1. gas-phase dissociative ionization e⁻ + BMe(OH) → BMe⁺ + OH + 2 e⁻: CCSD(T)//ωB97X-D3(BJ) (remark: not checked against measurements) thermodynamic threshold (T = 0 K) 13.92 eV
2. OSG network (SiCOH) of composition Si32C16O48H32 whose bridging units are 25% CH2, reaction Si-C + HCl → Si-Cl + H-C of one molecule with one Si-C bond, 1.87 Å bond selected for a low-energy activated complex, first shell of 2 O and 2 C for the attacked Si, 2 H and 2 Si for the leaving C, Si–C–neighbor angles 109°, 110°, 111°: rev-vdW-DF2 on r²SCAN+rVV10 geometries (remark: barely checked against measurements; the glass is a bond-switching model; probably about 0.2 eV too low, to judge by coupled cluster on molecules) energy of the transition state with respect to the separated reactants (free molecule and glass) 1.18 eV, ΔE‡ relative to the molecule's lowest minimum beside the bond 1.67 eV
3. single Cd atom on freestanding 1H-WS2 monolayer with one S vacancy in the top S layer, saddle-point geometry for through-sheet diffusion: r²SCAN+rVV10 Δz from the sheet mid-plane (positive upward) -1.75 angstrom, QTAIM charge of Cd 0.64 e, m_Hirshfeld(Cd) 0.00 μ_B, spin moment of the whole cell (N↑ − N↓) 0 μ_B, shortest Cd–S interatomic distance 2.24 angstrom, shortest Cd–W interatomic distance 2.68 angstrom
4. TiN (titanium nitride) (Fm-3m, cubic), relaxed [111] tensile loading at a fixed hydrostatic pressure of 4 GPa, with the pressurized crystal as the stress and strain reference: r²SCAN (remark: past the first instability in r2SCAN) Ti-N bond length (most elongated bond of this type) under a tensile strain of 47.5% 2.423 angstrom